Calculated properties

Task: estimate the r²SCAN result for Ba1 Ge2 Mg1 Pt1 [I-4m2].
Answer: CIE L* 75, a* -4, CIE b* 1 and chroma C* 4

Task: estimate the r²SCAN result for Ta4AuSiC2 [P-6m2].
Answer: CIE L* 77, a* 0.00, CIE b* 3 and chroma C* 3

Q: What does r²SCAN give for Hf4 Ru5 Sc1 [P4/mmm]?
A: The CIE L* is 76, the a* is 3, the CIE b* is 6 and the chroma C* is 7.

Q: What does r²SCAN give for In1 Mg3 Rh1 [Cmcm]?
A: The CIE L* is 79, the a* is 5, the CIE b* is 1 and the chroma C* is 5.

Q: What does r²SCAN give for Ge1 Hf1 Ti1 [P-62m]?
A: The CIE L* is 76, the a* is 2, the CIE b* is 13 and the chroma C* is 13.

Task: estimate the r²SCAN result for Au2 Ge4 Nb1 Zr1 [P4mm].
Answer: CIE L* 81, a* 0.00, CIE b* 4 and chroma C* 4

Q: What does r²SCAN give for Al1 Ba1 Cu1 [Pnma]?
A: The CIE L* is 77, the a* is 0.00, the CIE b* is 0.00 and the chroma C* is 0.00.

Task: estimate the r²SCAN result for Ba1 Mg2 Zn6 [Immm].
Answer: CIE L* 85, a* 0.00, CIE b* -3 and chroma C* 3

Q: What does r²SCAN give for Pt2 Ru1 Zr1 [P4/mmm]?
A: The CIE L* is 79, the a* is -5, the CIE b* is -3 and the chroma C* is 6.

Q: What does r²SCAN give for TiNbCP [P-3m1]?
A: The CIE L* is 76, the a* is 1, the CIE b* is 0.00 and the chroma C* is 1.

Q: What does r²SCAN give for Ca3 Ga4 Ni2 [C2/m]?
A: The CIE L* is 82, the a* is 0.00, the CIE b* is 9 and the chroma C* is 9.

Q: What does r²SCAN give for B10 Ce2 Ni1 [Pbam]?
A: The CIE L* is 71, the a* is 2, the CIE b* is 2 and the chroma C* is 3.

Q: What does r²SCAN give for Al1 Ni4 Ti3 [P4/mmm]?
A: The CIE L* is 73, the a* is -3, the CIE b* is -4 and the chroma C* is 5.

Task: estimate the r²SCAN result for Hf5Ge3B [P63/mcm].
Answer: CIE L* 75, a* -3, CIE b* -2 and chroma C* 4

Q: What does r²SCAN give for Au1 Pd3 Sr2 [R-3m]?
A: The CIE L* is 81, the a* is -3, the CIE b* is 8 and the chroma C* is 9.

Q: What does r²SCAN give for Zr2Ru5SiB2 [P4/mbm]?
A: The CIE L* is 75, the a* is 0.00, the CIE b* is 0.00 and the chroma C* is 1.

Q: What does r²SCAN give for TaW3Mo8 [Cmmm]?
A: The CIE L* is 81, the a* is 2, the CIE b* is -1 and the chroma C* is 2.

Task: estimate the r²SCAN result for Au4 Ca1 Ga4 [P4_2/nmc].
Answer: CIE L* 86, a* 0.00, CIE b* 4 and chroma C* 4

Task: estimate the r²SCAN result for Au5 Ca6 Sb1 [Immm].
Answer: CIE L* 80, a* -4, CIE b* 14 and chroma C* 14

Q: What does r²SCAN give for Hf2 Mo1 Ru1 [P4/mmm]?
A: The CIE L* is 78, the a* is 1, the CIE b* is 9 and the chroma C* is 9.

Task: estimate the r²SCAN result for Pd1 Pt5 Zn6 [P2/m].
Answer: CIE L* 80, a* 0.00, CIE b* 6 and chroma C* 6

Q: What does r²SCAN give for C2 Cr1 In2 Ti3 [P3m1]?
A: The CIE L* is 77, the a* is -1, the CIE b* is 5 and the chroma C* is 5.

Task: estimate the r²SCAN+rVV10 result for Ba4RhI4 [C2/m].
Answer: CIE L* 54, a* 2, CIE b* 6 and chroma C* 6

Task: estimate the r²SCAN result for Ga7Al3 [P-1].
Answer: CIE L* 95, a* 0.00, CIE b* 0.00 and chroma C* 0.00

Q: What does r²SCAN give for C4 Ta3 Zr1 [Pm-3m]?
A: The CIE L* is 69, the a* is 14, the CIE b* is 18 and the chroma C* is 23.

Q: What does r²SCAN give for Co1 Mo1 Ta2 [P4/mmm]?
A: The CIE L* is 80, the a* is 1, the CIE b* is -1 and the chroma C* is 2.

Task: estimate the r²SCAN result for Fe1 Ir1 Pu1 U1 [F-43m].
Answer: CIE L* 86, a* -1, CIE b* 7 and chroma C* 7

Q: What does r²SCAN give for Ca1 Co2 P2 [P-3m1]?
A: The CIE L* is 80, the a* is -5, the CIE b* is 6 and the chroma C* is 8.

Q: What does r²SCAN give for Fe4CoPt3 [I4/mmm]?
A: The CIE L* is 81, the a* is -1, the CIE b* is 0.00 and the chroma C* is 1.

Q: What does r²SCAN give for Au3 Ca4 Sn1 [R-3m]?
A: The CIE L* is 86, the a* is -3, the CIE b* is 23 and the chroma C* is 23.

Q: What does r²SCAN give for Mg1 Ru2 Sn1 [Fm-3m]?
A: The CIE L* is 70, the a* is -8, the CIE b* is -5 and the chroma C* is 9.

Task: estimate the r²SCAN result for Ca2 Ga2 Pd1 [C2/m].
Answer: CIE L* 81, a* 1, CIE b* 2 and chroma C* 2